Simulation summary

1. amorphous InGaZnO4 of low density (5.24 g/cm³), O atom (bonded to 1 In and 2 Zn; to 1 In, 2 Ga and 1 Zn without the defect; 2.66 Å from the defect) at an O vacancy (charge +2; the missing O was bonded to 2 In and 2 Zn; nearest metals Zn at 2.3 Å, Zn at 3.1 Å, In at 3.1 Å and In at 3.2 Å): r²SCAN (remark: not checked against measurements; a learned potential made the glass; without the cell's charged background, about 0.2 eV higher per unit of positive charge; with the core hole its sign may differ) initial-state contribution to the O 1s binding energy shift from the average over O atoms in the defect-free film -0.58 eV, initial-state O 1s core-level shift (CLS) from the same atom's binding energy in the pristine structure -0.55 eV